The (0001) face of Na2Li2PbSb2 [R-3m] (8.4-Å-thick slab) was studied in HISS+SOC, where its IP equals 2.74 eV.

Within PBEsol, the (11-20) face of trigonal lithium hexafluorozirconate (10.0-Å-thick slab) is found to have an IP of 8.16 eV.

The (001) face of ordered Ga0.5Al0.5Cl2 [P21/c] (14.1-Å-thick slab) was studied in r²SCAN, where its IP equals 7.48 eV.

The (101) face of AuAlS2 [P42/m] (12.5-Å-thick slab) was studied in PBEsol, where its IP equals 6.25 eV.

The (100) surface of HfTiNiSi2 [I-4m2] (3.8 Å film) was studied in HSE06, where its IP equals 3.45 eV.

Within HSE06, the (010) face of ordered Cd0.2Hg0.8S0.2Te0.8 [Imm2] (11.3-Å-thick slab) is found to have an IP of 5.36 eV.

The (001) face of RbO4I [I41/a] (6.5-Å-thick slab) was studied in BLYP, where its IP equals 7.50 eV.

Within r²SCAN, a 2D form of PtSSe (remark: doubtful) is found to have an IP of 6.65 eV.

The (110) face of alpha-PbO2-type tin dioxide [Pbcn] (7.3-Å-thick slab) was studied in r²SCAN+D3(BJ)-ATM, where its IP equals 7.59 eV. Experiment gives SnO2 (P42/mnm) an ionisation energy of 8.6 eV.

The (100) face of BaMgO2 [P4/nmm] (11.8-Å-thick slab) was studied in OFR2, where its IP equals 3.97 eV.

Within sX-LDA, the (100) face of distrontium cerate [Pbam] (9.1-Å-thick slab) is found to have an IP of 6.07 eV.

The (110) surface of MgSiO3 post-perovskite [Cmcm] (5.2 Å film) was studied in HSE06, where its IP equals 7.84 eV.

Within r²SCAN+D3(BJ), the (11-20) face of ordered Cd0.8Zn0.2S0.8Te0.2 [R3m] (6.2-Å-thick slab) is found to have an IP of 5.89 eV.

Within HSE06, the (11-20) face of ordered SrZnGe0.5Sn0.5 [P-6m2] (4.5-Å-thick slab) (remark: doubtful: this k-mesh is coarse for a metal) is found to have an IP of 3.37 eV.

Within optB88-vdW, the (10-11) face of SrMn2F6 [P-31m] (10.5-Å-thick slab) is found to have an IP of 4.59 eV.

The (110) face of CsZnI3 [C2/m] (8.2-Å-thick slab) was studied in TASK, where its IP equals 6.39 eV.